zinc-blende boron arsenide, C–H defect pair (C_As–H_i), charge state 0, C_3v symmetry
functional: RPBE at r2SCAN's lattice
length of the H–C bond at the defect center in a supercell of 64 lattice sites with single-k-point sampling: 1.239 Å

carbon (Fd-3m), Sn–H defect pair (Sn_C–H_i), almost C_3v-symmetric defect with charge +1
functional: RPBE at r2SCAN's lattice
length of the defect's H-C bond: 1.047 Å